Calculated properties

r²SCANh predicts that AlGa₂N₃ (P6₃mc) (remark: doubtful: it includes the strain energy of another functional's geometry) has a total energy minus that of the P3m1 configuration in which 33% of pairs are unlike of 0.187 meV atom⁻¹. MACE-MPA-0 (machine-learned potential) predicts that CaMgP₄Ti₂ (P4/mmm) has an elastic constant C44 of 35.89 GPa, a VRH Poisson's ratio of 0.257, a longitudinal wave speed cL in a polycrystal of 6.679 km s⁻¹, a S-wave velocity of the polycrystalline material of 3.820 km s⁻¹ and a θD from elastic constants of 481.9 K. GGA-PBEsol gives Ge₅Si₇ (Cm) (ε_biax = +1% in the (001) plane) an a-axis length of 20.36 Å, a unit cell dimension b of 3.962 Å, a cell parameter along the c axis of 6.747 Å, a calculated density of 3.603 g/cm3, an average nearest-neighbor distance of 2.387 Å and a shortest Ge–X distance (X in the first shell) of 2.402 Å. MACE-MPA-0 (machine-learned potential) predicts that Cu2InGaO4 (P-3m1) (on the lattice of Cu2InAlO4) has a B0 of 147 GPa. GGA-PBEsol predicts that α-Hg₂MoO₄ (C2/c) (remark: doubtful: it includes the strain energy of another functional's geometry) has a ΔHf of -1.25 eV atom⁻¹. PBE+D3 predicts that AlGaIn₂Sb₄ (Cm) has a ΔHf of -0.13 eV atom⁻¹. Tersoff (force field) predicts that a freestanding sheet of C₅Si₃ (under an in-plane biaxial strain of -1.6%) has a strain energy of 11.92 meV atom⁻¹ and a mean in-plane stress (σxx + σyy)/2 (negative in compression) of -7.539 N/m. SevenNet-l3i5 (machine-learned potential) predicts that Ca₂SSe₅Zr₂ (Amm2) has a lowest zone-center optical phonon frequency (negative if imaginary) of -95.77 cm^-1. r²SCAN+D3(BJ) predicts that MoS₂Se₂W (Cm) (ε_biax = +0.75% in the (100) plane) has an a-axis length of 12.83 Å, a unit cell dimension b of 3.260 Å, a cell parameter along the c axis of 11.29 Å, a calculated density of 7.141 g/cm3, an average nearest-neighbor distance of 2.446 Å and a shortest S–X distance (X in the first shell) of 2.395 Å. AM05 gives CdS₂Zn (P3m1) a ΔHf of -0.64 eV atom⁻¹. GGA-PBEsol predicts that K3Li3Bi2 (P-6m2) (remark: doubtful: the gap is so narrow that the bands may be inverted) has a conduction-band effective mass of 0.05 m0. PET-OMat-S (machine-learned potential) gives Cu₂GeTe₃ (Imm2) (ε_biax = +2% in the (100) plane) a volume of 28.1 Å³ per atom.